La2MnRh3Sb4 in P-4m2, neutral Sb-on-Rh antisite (4-fold site), 30-atom cell | PBEsol | mean outward shift of the defect site's first shell of neighbours: 0.314 Å | largest shift of a host atom: 0.324 Å
Mg2Ga9Al in P4/mmm, Zn substituting for Ga (site 1 of 4), 1 in 18 | r²SCAN+D3(BJ) (remark: doubtful: it includes the strain energy of another functional's geometry) | substitution energy: -0.1 eV